Li$_4$SeO$_5$ (001) surface (C2/c), 7.8 Å thin film; HSE12s; electron affinity 1.65 eV
Bi$_2$Se$_3$ (100) surface (P2$_1$/m), 7.2 Å thin film; optB86b-vdW; electron affinity 4.65 eV
In$_2$Te$_3$ (10$\bar{1}$1) surface (R$\bar{3}$c), 9.2 Å thin film; rMS-RPBEl; electron affinity 4.73 eV
VCrRbCl$_6$ (11$\bar{2}$0) surface (P312), 9.3 Å thin film; DFT (LDA); electron affinity 4.87 eV
ZnHg$_3$S$_4$ (010) surface (Cm), 8.1 Å thin film; DFT-HSE06; electron affinity 4.39 eV
Ag$_2$NaCl$_3$ (100) surface (I4/mmm), 7.8 Å thin film; DFT-HSE06; electron affinity 3.22 eV
Si$_3$C$_2$Ge (100) surface (Pmn2$_1$), 7.8 Å thin film; DFT (LDA); electron affinity 4.84 eV
Ruddlesden-Popper Ba2ZrO4 (I4/mmm), (100) surface, 10.4 Å film; DFT-r2SCAN; electron affinity 0.77 eV
Hf$_4$S$_4$Te$_3$Se, ultrathin sheet; DFT-HSE06; electron affinity 4.68 eV
TlF (010) surface (Pmmn), 4.4 Å thin film; DFT-r2SCAN; electron affinity 2.35 eV
CuSr$_2$P$_2$O$_8$ (001) surface (C2/m), 12.6 Å thin film; HISS (remark: not the ground state); electron affinity 3.08 eV
Ba$_2$SiO$_4$ (010) surface (P2$_1$/m), 5.7 Å thin film; r2SCAN+D4; electron affinity 0.75 eV
OsCoF$_6$ (11$\bar{2}$0) surface (R$\bar{3}$), 5.2 Å thin film; r2SCAN+rVV10; electron affinity 5.99 eV
TiCl$_2$ (C2/m), ultrathin sheet, 1 monolayer; HSE06+D3; electron affinity 4.19 eV
Hf2S3Se (P21/m), sheet, 1 layer; r2SCAN+rVV10; electron affinity 5.09 eV
AgAlO2 (I-42d), (110) surface, 8.7 Å film; TASK; electron affinity 3.51 eV
RbHgBiBr6 (P312), (11-20) surface, 14.6 Å film; DFT-r2SCAN; electron affinity 4.06 eV
ScSiSe$_3$ (R$\bar{3}$), ultrathin sheet, 2L; DFT-r2SCAN; electron affinity 4.87 eV
Cd3HgS2Se2 (R3m), (11-20) surface, 4.2 Å film; DFT-HSE06; electron affinity 3.67 eV
As$_2$Te$_3$, ultrathin sheet; DFT-HSE06; electron affinity 4.13 eV
AlBN$_2$ (010) surface (Pc), 16.9 Å thin film; DFT-HSE06; electron affinity 1.60 eV
SnGe (100) surface (P2$_1$), hydrogen-terminated film, 12.6 Å thick; DFT (LDA); electron affinity 4.10 eV
Ga$_6$Te$_2$Se$_3$S (Cm), ultrathin sheet, 2L; r2SCAN+D3(BJ) (remark: doubtful); electron affinity 3.93 eV
HfTeHI (R3m), ultrathin sheet, 1 monolayer; HISS+SOC (remark: doubtful); electron affinity 2.17 eV
Cu$_2$SiSeTe$_2$ (100) surface (Cmc2$_1$), 12.2 Å thin film; DFT-PBEsol; electron affinity 4.00 eV
Ga$_3$In$_2$As$_3$Sb$_2$ (100) surface (Imm2), 6.3 Å thin film; DFT-HSE06; electron affinity 4.37 eV
TiCs$_2$F$_4$Cl$_2$ (010) surface (C2/m), 3.4 Å thin film; DFT-HSE06; electron affinity 2.94 eV
HgCs$_2$ClBr$_3$ (100) surface (Immm), 13.6 Å thin film; DFT-r2SCAN; electron affinity 4.12 eV
Bi$_2$AgSe$_3$Cl (010) surface (P2$_1$/m), 6.1 Å thin film; MS1; electron affinity 4.07 eV
NiBaF$_6$, thin (11$\bar{2}$0)-oriented layer, approximately 11 Å thick; DFT-r2SCAN; electron affinity 7.13 eV
CuNaF$_3$ (100) surface (Pnma), 5.6 Å thin film; DFT-r2SCAN; electron affinity 5.42 eV
ZnSnCdO$_3$ (010) surface (P2$_1$/m), 4.4 Å thin film; DFT (LDA); electron affinity 4.24 eV